First-principles data

orthorhombic TiSi2 (Fddd), freestanding 0.87-nm-thick (111)-oriented thin film, axes labelled so that a is shortest and c longest, 14-layer slab, both surfaces Si-terminated, cut plane 0.28 Å above the next Si layer, 4.4 N atoms/nm² in an ordered overlayer on the upper surface, T = 300 K, transport along [1-10], atomic-sphere projection by r²SCAN -> share of the ballistic conductance (layer 12 from the top, Si) 3.3 %, share of the ballistic conductance (layer 13 from the top, Si) 5.0 %, share of the ballistic conductance (layer 14 from the top, Si) 3.4 %
lanthanum on the silicon site near the SiO2/Si3N4 interface, 1.8 Å from interface 2 in a-SiO2, coordinated by 1 N and 3 O by HSE (remark: one site in one model; this method missed its lab check) -> vertical level above valence band of amorphous Si3N4 (charge 0 to -1) 1.44 eV, relaxation energy after the vertical transition (charge 0 to -1) 1.02 eV, mass-weighted displacement ΔQ between the charge states (0/-1) 2.3 amu^½ Å
HfO2/SiO2 (IL)/Si(001), Hf atom (bonded to 6 O at 1.95 to 2.34 Å; 2.5 Å from the defect's centre; 0.6 Å into the amorphous HfO2 from the SiO2/HfO2 interface nearest the channel's upper face) at an O vacancy (charge +2; 1.6 Å into the amorphous HfO2 from the SiO2/HfO2 interface nearest the channel's upper face) in a stack by HSE06 ΔSCF (remark: atoms' shifts narrowly missed their lab check; one small model of the interface; includes a wider rearrangement of the stack; atoms move off their sites; the defect has rebonded away from its first site; without the defect, a final state kept from drawing electrons into an empty level; a final state kept from drawing electrons into an empty level; the frozen core made Hf's shifts 21% too large in test molecules) -> core-level Hf 4f binding-energy shift (relative to the same atom without the defect) -0.20 eV
(101) surface of α-cristobalite SiO2 with 4.9 Q³ silanols per nm², reaction O-SiF3* + H2O → O-SiF2(OH)* + HF (co-reactant's ligand exchange; following O-H* + SiF4 → O-SiF3* + HF; the grafted Si is bonded to one O of the surface), cell area 1.63 nm² by r²SCAN+rVV10 -> length of the new Si-O bond in the product 1.61 Å, length of the new H-O bond in the product 0.98 Å
amorphous multicomponent oxide with In, Ga and Zn cations in a mole ratio of 4:1:1, O atom (bonded to 3 In, 1 Ga and 1 Zn at 1.97 to 2.60 Å), pristine, quenched model 5 by HSE06 on r²SCAN geometries (remark: such values missed their lab check; a learned potential made the glass) -> quadrupole coupling C_Q of ¹⁷O 1.96 MHz
reaction Ru(acac)2(CO)2* + O* → Ru(acac)(CO)2* + CH3C(O)2CHC(CH3)O* on Ru(10-11), acac: acetylacetonate by harmonic transition-state theory on RPBE//rev-vdW-DF2 (remark: the saddle is only one stage's, and another may be higher; the barrier may be far too high, as the path may not begin at the reactant's lowest pose; DFT didn't follow the whole path) -> log10 of the forward rate constant in s⁻¹ (200 °C, per site at unit coverages) -5.1, log10 of the forward rate constant in s⁻¹ (300 °C, per site at unit coverages) -2.0, log10 of the forward rate constant in s⁻¹ (400 °C, per site at unit coverages) 0.2, log10 of the backward rate constant in s⁻¹ (300 °C, per site at unit coverages) -7.6
InGaZnO4 (amorphous, surface OH: 6.9 nm⁻²), band of the bend of OH bonded to two Zn (the lower in wavenumber of 2 such; 2 modes per cell) at the reacting site after the step O-MoO2Cl* + H2O → O-MoO2(OH)* + HCl (earlier: MoO2Cl2 binds at O-H and loses Cl as HCl), 1.2 nm² surface cell by rev-vdW-DF2 (remark: such values missed their lab check in r2SCAN+rVV10; one small patch, and a learned potential made the glass; the product may have lower forms) -> harmonic wavenumber (intensity-weighted mean) 772 cm-1
wurtzite-phase AlN(0001) film with top and bottom MoSi2(110) electrodes shorted together, 8 cation planes thick, tetragonal MoSi2 strained to fit the film, abrupt single-domain model, polarized from bottom to top, with one N vacancy in the outermost layer at the bottom interface, one per 75 Å², neutral cell, planes counted from the interface that the polarization points away from by r²SCAN+rVV10 (remark: not checked against measurements; an electrode reconstructed) -> out-of-plane polar cation-anion offset in cation plane 7 0.59 Å, out-of-plane polar cation-anion offset in cation plane 8 0.62 Å
AlN(0001) with co-adsorbed H on surrounding sites, reaction GaCl(g) + NH2* → NH(GaHCl)* (insertion in a surface bond) at a surface Al atom, three-quarters of the surface atoms H-terminated, an adjacent Al among them, A = 1.00 nm² per cell by HSE06-D3(BJ)//r²SCAN+rVV10 (remark: not checked against measurements; the surface rearranged as it relaxed) -> adsorption energy before reaction (negative if bound) -2.46 eV
freestanding HfO2 membrane with (-111) faces and 6 cation layers, derived from the monoclinic P21/c polymorph, with 2 H2O taken up on each face, doped with 1 Si for Hf per 44 Å² cell, dopants in the second cation layer by PBEsol on r²SCAN+rVV10 geometries (remark: not checked against measurements) -> solution energy (taking up α-cristobalite and giving off monoclinic HfO2) 1.779 eV per Si
sapphire (Al2O3), carbon on the aluminum site (C_{Al}), total magnetic moment 1 μB for q = -2 and 2 μB for q = -3 by DD-r²SCAN (remark: one charge is never the lowest (negative U); the spin is unsure; such values missed their lab check) -> emission width at 0 K (electron capture at charge -2) 0.67 eV, emission width at 0 K (hole capture at charge -3) 0.75 eV
HfF4 in amorphous form, ligand transfer F* + Zn(CH3)2 → CH3* + ZnF(CH3), which hands CH3 to a top Hf atom (originally bonded to 6 F), 1.39 nm² supercell by transition-state theory on r²SCAN+rVV10 (remark: this method missed its lab check on barriers; one site of one small amorphous model; the products lie above the transition state) -> log10 of the rate of crossing the barrier in s⁻¹ (from the gas at 1 Torr, per free site, 350 °C) 4.2, log10 of the rate constant of crossing the barrier in s⁻¹ (from the start of the path, 150 °C) 11.3, log10 of the rate constant of crossing the barrier in s⁻¹ (from the start of the path, 250 °C) 11.5, log10 of the rate constant of crossing the barrier in s⁻¹ (from the start of the path, 350 °C) 11.7
cubic Zn4SeS3 (P-43m), yttrium on the zinc site (Y_{Zn}), chemically ordered alloy by DD-RSH-CAM (remark: this method missed its lab check) -> highest stable charge 1 e, lowest stable charge -1 e
heavily doped AlP (F-43m) with 3.12% substitution of P by Ge ([Ge] = 7.6×10²⁰ cm⁻³), ordered neutral dopants, r2SCAN lattice parameters of the pristine host, site symmetry -43m, spin-orbit coupling neglected by r²SCAN (remark: not checked against measurements) -> calculated band gap of the undoped host 1.933 eV
amorphous gallium zinc oxide with an atomic Ga:Zn ratio of 1:5, Zn atom (neighbours O at 1.91, 1.95 and 2.02 Å; H at 1.78 Å; nearest metal Zn at 2.95 Å; 1.78 Å from the defect) at an O vacancy holding two H (charge 0; as two H on metals; the missing O was bonded to 4 Zn; nearest metals Zn at 1.6 Å, Zn at 2.1 Å, Zn at 2.1 Å, Zn at 2.7 Å and Zn at 3.5 Å) by r²SCAN (remark: not checked against measurements; a learned potential made the glass; includes a lasting rearrangement of the glass; with the core hole its sign may differ) -> initial-state Zn 1s binding-energy shift (relative to its element's mean in the defect-free film) 0.53 eV, initial-state Zn 1s binding-energy shift (relative to the same atom without the defect) 0.83 eV
rutile SnO2 (P42/mnm), Al on Sn's site next to Ga on Sn's site, charge -1, spin 1/2, about Cs symmetry, nucleus: Sn with 6 O at 2.06 to 2.10 Å, 3.69 Å from the atom with the most spin by HSE (remark: the isotropic part lacks core polarization) -> principal ¹¹⁹Sn hyperfine value (smallest in size) 14.1 MHz, principal ¹¹⁹Sn hyperfine value (middle in size) 15.2 MHz, principal ¹¹⁹Sn hyperfine value (largest in size) 15.6 MHz